compound; symmetry; system; method; remark; VBM depth below vacuum [eV]; observed
wurtzite zinc telluride (11-20); P6_3mc; 4.4 Å film; GGA-PBE; -; 5.6; ZnTe (phase not stated): ionisation energy 5.76 eV (photothreshold)
AlIn4GaSe6; -; 2D slab; GGA-PBE; doubtful; 5.8; -
Ga2AlN3 (010); Immm; 6.2 Å film; PBE0@PBE; -; 5.6; -
LaAgO2 (11-20); P6_3/mmc; 5.8 Å film; PBE+D3(BJ); -; 3.7; -